At the HSE06 level, tetragonal Sn$_{4}$Ir$_{4}$In$_{2}$Ca in I$\bar{4}$2m (remark: doubtful: the gap is so narrow that the bands may be crossed or inverted) shows a calculated smallest direct gap of 0.454 eV.